Simulation summary

crystal, symmetry, functional, result
Ag₄Cu, "I4/m, no. 87", PBEsol, cell volume per atom 15.7 A^3/atom
Ba₃SrTa₂O₉, "P6₃/m, no. 176", HSE06, theoretical width of the largest electronic gap close to EF 5.694 eV; theoretical E_LUMO − E_HOMO 5.694 eV